When CsTaF6 (R-3) is calculated with PBEsol, the theoretical band gap Eg is 6.51 eV.

We ran PBEsol on TiMoTaC3 (C2) and found that its atomic volume is 10.3 Å3/atom.